Simulation summary

[r2SCAN] monoclinic Mg2Ag2SrLi4Na3Te8(100) slab [#6]: surface energy = 0.32 J/m²
[PBEsol] trigonal AlCuLi(0001) slab [#156]: surface energy = 0.86 J/m²
[rev-vdW-DF2] trigonal BiTe2(12-31) slab [#164] (remark: perhaps lowered by a distortion): surface energy = 0.36 J/m²
[r²SCAN+rVV10] trigonal PtTe3(0001) slab [#164]: surface energy = 0.26 J/m²
[r2SCAN] monoclinic NiSr2Si2(001) slab [#12], spin-unpolarized: surface energy = 0.63 J/m²
[r2SCAN] trigonal Y2C (diyttrium carbide) [#164], (01-11) surface: surface energy = 0.97 J/m²
[r²SCAN+rVV10] AgInS2 [Pna21], (210) surface: surface energy = 0.58 J/m²
[r2SCAN] trigonal Ti6O(11-21) slab [#163]: surface energy = 2.26 J/m²
[r2SCAN] Ni3Al2Si3 [R3m], (11-20) surface, no spin: surface energy = 1.47 J/m²
[r2SCAN] orthorhombic Ca2Al2O5 (dicalcium aluminate) [#46], (411) surface (remark: may be polar): surface energy = 1.66 J/m²
[r2SCAN] triclinic RhPb15S32(10-1) slab [#1]: surface energy = 0.32 J/m²
[r2SCAN] ScFeCo [Imma], (031) surface: surface energy = 2.23 J/m²
[r²SCAN+D4] monoclinic Y8Rh5O12H4Se4S4(001) slab [#10]: surface energy = 0.24 J/m²
[r2SCAN] HfRe [Pm-3m], (100) surface: surface energy = 2.87 J/m²
[r2SCAN] YZrOs4 [P63mc], (10-10) surface: surface energy = 2.52 J/m²
[r²SCAN+rVV10] orthorhombic Al4MgAs4Te(150) slab [#36]: surface energy = 0.72 J/m²
[r2SCAN] monoclinic VHgAgO4(100) slab [#14] (remark: perhaps lowered by a distortion): surface energy = 0.53 J/m²
[r2SCAN] Na3LuF6 [Ia-3], (111) surface: surface energy = 0.42 J/m²
[r2SCAN] Hf2TaW3 [P-3m1], (11-20) surface: surface energy = 2.53 J/m²
[r2SCAN] triclinic SnRu4Ge2Si(10-1) slab [#1]: surface energy = 1.71 J/m²
[PBEsol] purple gold (AuAl2), (110) surface: surface energy = 1.34 J/m²
[r2SCAN] trigonal AlLaTeO6(10-11) slab [#163] (remark: may be polar): surface energy = 1.36 J/m²
[r2SCAN] SrZn2Si2 [I4/mmm], (112) surface: surface energy = 0.81 J/m²
[r2SCAN] Ag4CrSn3Te8 [R-3m], (02-21) surface: surface energy = 0.37 J/m²